First-principles data

| compound | space group | theory | calculated band gap with SOC [eV] |
|---|---|---|---|
| ZrPd4Pt3 | Immm | r2SCAN | 0.00 |
| nickel gallium antimonide Ni<sub>5</sub>GaSb | No. 123 | HSE06 | 0.00 |
| V-Rh-Pt compound V<sub>4</sub>Rh<sub>3</sub>Pt | No. 51 | r2SCAN | 0.00 |
| Ba-Ca-Au compound BaCa<sub>2</sub>Au<sub>9</sub> | No. 166 | r2SCAN | 0.00 |
| Ag<sub>4</sub>SbTe<sub>2</sub> | No. 5 | HSE06 | 0.00 |
| barium indium plutonium oxide Ba<sub>4</sub>InPu<sub>3</sub>O<sub>12</sub> | No. 2 | r2SCAN+U | 1.01 |
| ScHfSi4 | Amm2 | r2SCAN | 0.00 |
| BiAs | R3m | HSE06 | 0.00 |